Computed values

- underdense amorphous InGaZnO$_{4}$ of density 4.75 g/cm³, H atom (of a hydroxyl; nearest O at 0.972 and 2.34 Å; its O has In at 2.20 Å (which has 4 O), In at 2.25 Å (5 O), In at 2.34 Å (6 O)) at interstitial H (charge +1; as a hydroxyl; nearest metals In at 2.5 Å, In at 2.6 Å, In at 2.7 Å, Zn at 2.9 Å and Ga at 3.2 Å): LAK on r²SCAN geometries (remark: such values missed their lab check, which had only other elements; a learned potential made the glass) ²H quadrupolar coupling constant (C_Q) 0.283 MHz, electric-field-gradient (EFG) asymmetry η 0.02